1. orthorhombic V2CrCo6Al3 (space group Immm, #71): r2SCAN average distance between V and its 8 nearest neighbours 2.455 Å
2. TiW2Co (space group Imm2): PBEsol net magnetization 0.29 μ_B/atom